Simulation summary

1. ordered Hf0.5Zr0.5O2 (space group Pc, #7), C_O-Mg_Hf, polar orthorhombic phase, Hf and Zr in alternate (001) planes, charge +1, spin 1/2, on the O site with 2 Hf and 1 Zr at a mean 2.11 Å, about C1 symmetry, nucleus: Hf with 6 O at 2.10 to 2.27 Å and 1 C at 2.26 Å, 2.26 Å from the atom with the most spin: PBEsol on HSE06 geometries (remark: this charge is never the stable one) net spin on the atom (in its Voronoi cell) 0.067 electrons
2. zinc-blende Si0.5Ge0.5, point defect Mn_Si, an ordered alloy, charge +1, spin 1, about Td symmetry, nucleus: Mn with 4 Ge at 2.51 Å, part of the defect and with the most spin: DD-PBE0 on HSE06 geometries (remark: transition-metal guests' couplings missed their lab check; may be spin-contaminated; the orbital term is left out, and may be large) isotropic ⁵⁵Mn hyperfine coupling a -54.4 MHz, axial ⁵⁵Mn hyperfine coupling b (A∥ = a + 2b) 0.00 MHz
3. atomic I adsorbed on Si-terminated NiSi2(111) precovered with 6.9 I per nm², 1.15 nm² cell: rev-vdW-DF2 (remark: this method missed its lab check on clean surfaces) adsorption energy (negative if bound) -2.05 eV, change in adsorption energy from the clean surface (positive if weaker) 0.47 eV
4. ordered AlSb0.125As0.875 (space group F-43m, #216), point defect Ni_i, ordered phase of the alloy: r2SCAN with HSE06 band edges (remark: a lower state may be missing; such peaks were too low in GaN) emission peak if radiative (electron capture at charge +1) 0.99 eV
5. aqueous-phase deprotonation reaction [Au(NO3)(H2O)3]²⁺ → [Au(NO3)(OH)(H2O)2]⁺ + H⁺, ligand, in any protonation state: nitrate: r2SCAN-D4/SMD//B3LYP-D4 with no outer waters and a literature proton hydration energy (remark: the same calculation in ωB97M-V/SMD missed its lab check; the method's mean absolute error on like measurements is 4.0 log units) pKa at 25 °C -14.7
6. reaction of adsorbed Hf(NH2)I3 to give adsorbed Hf(HI)(NH)I2 on a slab of HfN(100) terminated by Hf/N: rev-vdW-DF2 N-H distance in the transition state (breaking bond) 2.46 Å, I-H distance in the transition state (forming bond) 1.65 Å, magnitude of the transition state's imaginary frequency (rigid slab) 350 cm-1, net Bader charge on the adsorbate in the transition state -0.74 e, zero-point correction to the forward barrier -0.20 eV
7. HfAl2O5 in the amorphous state, reaction Hf-O + NH3 → Hf-NH2 + H-O of one molecule with one Hf-O bond, one typical site with d(Hf–O) = 2.12 Å, CN(attacked Hf) = 6 O, CN(leaving O) = 2 Al + 1 Hf, angles at O = 117° and 132° to this bond: r2SCAN on r2SCAN+rVV10 geometries (remark: the same calculation in r2SCAN+rVV10 missed its lab check on reaction energies; a learned potential made the glass; other bonds change too; the search is unsure in glasses with a metal; the attacked bond doesn't fully break) reaction energy (from the free gas and the empty glass, negative if favourable) 2.19 eV
8. gaseous Mo(SiH2Cl)(C6H6)Cl(CO)2: ωB97X-D3(BJ) dipole moment 6.72 D
9. NF3 adsorbed on θ-TaN(0001) terminated by a complete layer of NH at the sites of the next N, undissociated, 1.12 molecules/nm²: r2SCAN+rVV10 (remark: an idealized termination; at best metastable, as a reacted form is lower in r2SCAN+rVV10) shortest nonbonded distance from adsorbate F to surface H 2.57 Å, largest change in F-N bond length on adsorption 0.002 Å
10. Ti(N(CH3)2)2Cl adsorbed on Al-terminated Al3Ti(110) precovered with 8.6 C per nm², 1.4 nm² cell: rev-vdW-DF2 (remark: the surface itself rearranges; the layer rearranges into a higher form than its reference, and a lower one may exist; an adsorbed state may be short-lived; the layer has a lower arrangement that the search missed; may include a further rebuilding of the surface) shortest bond from adsorbate Ti to surface Ti 2.64 Å, shortest bond from adsorbate Ti to surface Al 2.75 Å, shortest bond from adsorbate N to surface Al 1.91 Å, shortest bond from adsorbate Cl to surface Al 2.33 Å, longest Ti-N bond length within the adsorbate 2.19 Å, longest C-N bond length within the adsorbate 1.48 Å
11. amorphous gallium-zinc oxide (1:2 Ga:Zn), Ga atom (bonded to 4 O; 2.38 Å from the defect) at interstitial H (charge +1; as a hydroxyl; nearest metals Ga at 2.4 Å, Zn at 2.5 Å, Zn at 2.5 Å, Zn at 2.7 Å and Zn at 2.7 Å): DFT-r2SCAN (remark: such values missed their lab check; a learned potential made the glass; includes a lasting rearrangement of the glass) quadrupole coupling C_Q of ⁷¹Ga 14.1 MHz, field-gradient asymmetry η 0.24
12. isolated slab of 6 cation layers cleaved from bulk rutile TiO2 (P42/mnm) along the (110) plane, 2×1 lateral cell (38 Å²), no adsorbates, 2 substitutional Sc at Ti sites and 1 V_O, dopants in the subsurface cation layer: PBEsol on r2SCAN+rVV10 geometries (remark: not checked against measurements) solution energy (taking up bixbyite Sc2O3 and giving off rutile TiO2) 0.832 eV per Sc, change on doping in the vacuum-level step (face near the dopants minus far face) -0.41 eV
13. Al2O3-covered Si(001), Al atom (bonded to 3 O at 1.73 to 1.88 Å and 1 Al at 2.81 Å; 1.5 Å from the defect's centre; 3.4 Å into the amorphous Al2O3 from the interface) at an O vacancy (charge 0; 4.3 Å into the amorphous Al2O3 from the interface) in a stack: PBEsol ΔSCF on HSE06 geometries (remark: atoms' shifts narrowly missed their lab check; one small model of the interface; the frozen core made Al's shifts 12% off in test molecules) core-level Al 2p binding-energy shift (relative to the same atom without the defect) -0.61 eV, initial-state part of the Al 2p shift (relative to the same atom without the defect) -0.02 eV, final-state (screening) part of the Al 2p shift (relative to the same atom without the defect) -0.59 eV
14. Si (space group Fd-3m), interstitial Be at the 30° Shockley partial, Burgers vector 1/6⟨112⟩, line along ⟨110⟩, glide plane (111), core structure: glide set, with its core atoms paired along the line, one defect per 15.4 Å of line: DFT-r2SCAN (remark: this method missed its lab check) binding energy to the dislocation (positive if they attract, Fermi level 0.14 eV above the valence band) 0.65 eV, binding energy to the dislocation (positive if they attract, Fermi level 0.73 eV above the valence band) 1.06 eV
15. conversion of adsorbed MoO2Cl2 and adsorbed SiI3 into adsorbed MoO2Cl and adsorbed SiClI3 on Si-terminated Mo5Si3(110): harmonic transition-state theory on RPBE//rev-vdW-DF2 (remark: close to its periodic image, so may depend on the cell's size; the barrier may be far too high, as the top wasn't joined to the reactant; no saddle, as the path falls straight to the products) log10 of the forward rate constant in s⁻¹ (200 °C, per site at unit coverages) 13.0, log10 of the forward rate constant in s⁻¹ (300 °C, per site at unit coverages) 13.1, log10 of the forward rate constant in s⁻¹ (400 °C, per site at unit coverages) 13.1, log10 of the backward rate constant in s⁻¹ (300 °C, per site at unit coverages) 6.4
16. (0001)-oriented wurtzite Al0.67Sc0.33N between short-circuited titanium-terminated TiN(111) electrodes, 8 cation planes thick, ordered alloy with zigzag chains of the rarer cation, rock-salt TiN strained to fit the film, abrupt single-domain model, with Mo in place of the metal of the electrode's first plane at its top interface, polarized toward the top interface, planes counted from the interface that the polarization points away from: r2SCAN+rVV10 (remark: not checked against measurements; the electrode is strained by up to 5.6%) mean cation Bader charge in cation plane 1 2.14 e, mean cation Bader charge in cation plane 2 2.23 e, mean cation Bader charge in cation plane 3 2.23 e, mean cation Bader charge in cation plane 4 2.22 e, mean cation Bader charge in cation plane 5 2.22 e, mean cation Bader charge in cation plane 6 2.23 e